When Nb₂PbBaO₆ (space group P4/mmm, no. 123) is calculated with PBEsol, the density is 7.805 g/cm^3, the nearest-neighbor distance averaged over all atoms is 2.194 Å, the unit-cell edge length a is 4.052 Å, the unit-cell parameter c is 8.117 Å and the ⟨d⟩ from the Nb site to its 6 NNs is 2.027 Å.
When YAgCs₂Cl₆ (space group Fm-3m, no. 225) is calculated with r2SCAN, the orientationally averaged effective hole mass (harmonic average) is 0.926 m_e.